Simulation summary

Crystal	Method	Remark	E<sub>a</sub> relative to separately adsorbed reactants [eV]
surface step Ta(CH<sub>3</sub>)<sub>4</sub>Cl* + H* ⟶ Ta(CH<sub>3</sub>)<sub>3</sub>Cl* + CH<sub>4</sub>* on Al<sub>3</sub>Ta(110) terminated by Al	r2SCAN+rVV10//rev-vdW-DF2	the same calculation in rev-vdW-DF2 missed its lab check; a lower path, on which other bonds change too, may exist; a lower minimum lies just before the saddle	0.58